Computed values

adsorbate-free W(110), surface W atom (bonded to 10 W, and to W of the adsorbate; level with the adsorbate-free surface's top heavy atom) beside the adsorbed product of the step WF5* → WF4* + F* (earlier: WF6 dissociates at its bond to F), adsorbed at an areal density of 0.88/nm²
functional: r²SCAN on r²SCAN+rVV10 geometries
remark: the product may have lower forms
Bader charge of W (ground state): 0.06 e
Bader charge of W (with the core hole, counting its charge): -0.58 e

(101) surface of α-cristobalite SiO2 with 4.9 Q³ silanols/nm², gain peak (mostly the rock of CH3 bonded to C) in the infrared difference spectrum (after less before, reacting groups only, field normal to the surface, 20 cm-1 line width) of the step O-HfCl3* + tBuOH → O-HfCl2(OtBu)* + HCl (earlier: HfCl4 binds at O-H and loses Cl as HCl), lateral cell size 1.6 nm²
functional: r²SCAN+rVV10
remark: not checked against measurements; the product may have lower forms
infrared intensity gained (per cell, as that of one line of the same height): 7.9 km/mol